| crystal | space group | method | result |
|---|---|---|---|
| Ag$_5$SiO$_4$ | Pnnm | r2SCAN, without spin-orbit coupling, averaged at 300 K, over all directions | ⟨m$_h$*⟩ 1.87 m_0 |
| HgMg$_4$S$_5$ | I$\bar{4}$ | r2SCAN, averaged at 300 K, over all directions | ⟨m$_h$*⟩ 1.75 m_0 |
| GaGeO$_3$ | P$\bar{3}$1m | r2SCAN, without spin-orbit coupling, averaged at 300 K, over all directions | ⟨m$_h$*⟩ 0.94 m_0 |
| Al(SO4)F | P-1 | r2SCAN+rVV10, averaged at 300 K | ⟨m$_h$*⟩ 5.39 m_0 |
| TlNaS$_3$ | Cm | r2SCAN+rVV10, without spin-orbit coupling, averaged at 300 K, over all directions | ⟨m$_h$*⟩ 2.30 m_0 |
| PbCN$_2$ | Pnma | r2SCAN+rVV10, without spin-orbit coupling, averaged at 300 K, over all directions | ⟨m$_h$*⟩ 0.89 m_0 |
| In$_2$Ba$_3$O$_6$ | I4/mmm | r2SCAN, averaged at 300 K, over all directions | ⟨m$_h$*⟩ 1.00 m_0 |
| BiCsSiS$_4$ | P2$_1$/c | r2SCAN, averaged at 300 K, over all directions | ⟨m$_h$*⟩ 5.27 m_0 |
| Zr$_8$ScBi$_{15}$O$_{40}$ | P1 | r2SCAN, without spin-orbit coupling, averaged at 300 K, over all directions | ⟨m$_h$*⟩ 1.41 m_0 |
| Mg3ZnS4 | P-43m | r2SCAN, averaged at 300 K, over all directions | ⟨m$_h$*⟩ 1.37 m_0 |
| CuZn2GaS4 | I-42m | r2SCAN, averaged at 300 K, over all directions | ⟨m$_h$*⟩ 1.13 m_0 |
| SnAu$_2$O$_3$ | P2$_1$2$_1$2$_1$ | r2SCAN, averaged at 300 K, over all directions | ⟨m$_h$*⟩ 0.93 m_0 |
| W$_2$AuBiO$_8$ | C2/m | r2SCAN+rVV10, averaged at 300 K | ⟨m$_h$*⟩ 2.51 m_0 |
| BeCd$_4$Te$_5$ | I$\bar{4}$ | r2SCAN, without spin-orbit coupling, averaged at 300 K, over all directions | ⟨m$_h$*⟩ 0.62 m_0 |
| NaScTiO4 | Pmc21 | r2SCAN+rVV10, averaged at 300 K | ⟨m$_h$*⟩ 1.95 m_0 |
| tetragonal TiBaO$_3$ | P4mm | r2SCAN+rVV10, averaged at 300 K | ⟨m$_h$*⟩ 1.58 m_0 |
| orthorhombic perovskite ZrSrO$_3$ | Pnma | r2SCAN+rVV10, averaged at 300 K | ⟨m$_h$*⟩ 4.12 m_0 |
| ZnCd$_3$Se$_4$ | I$\bar{4}$2m | r2SCAN+rVV10, without spin-orbit coupling, averaged at 300 K, over all directions | ⟨m$_h$*⟩ 0.74 m_0 |
| orthorhombic perovskite InBiO$_3$ | Pna2$_1$ | r2SCAN+rVV10, without spin-orbit coupling, averaged at 300 K, over all directions | ⟨m$_h$*⟩ 2.91 m_0 |
| ZnMgS$_2$ | P$\bar{4}$m2 | a calculation of effective masses (r2SCAN on HSE06's structure, without spin-orbit coupling) | ⟨m$_h$*⟩ 1.14 m_0; effective hole mass m$_h$* along the direction of smallest mass 1.09 m_0; m$_h$* along the heaviest direction 1.27 m_0; m*$_{DOS}$,h 3.44 m_0; separation ΔE between the top valence band and the next lower band at the hole band edge 0.00 eV; minimum energy spacing between the highest and second-highest valence bands near the band edge 0.00 eV |
| corundum-type In$_2$S$_3$ | - | r2SCAN+rVV10, averaged at 300 K | ⟨m$_h$*⟩ 0.97 m_0 |
| Hf$_2$Ba$_3$O$_7$ | I4/mmm | r2SCAN, averaged at 300 K, over all directions | ⟨m$_h$*⟩ 2.74 m_0 |
| Ca$_2$GeO$_4$ | Pbam | r2SCAN+rVV10, averaged at 300 K | ⟨m$_h$*⟩ 2.27 m_0 |
| CrCaO$_3$ | Pnma | r2SCAN+U+rVV10, without spin-orbit coupling, averaged at 300 K, over all directions | ⟨m$_h$*⟩ 4.88 m_0 |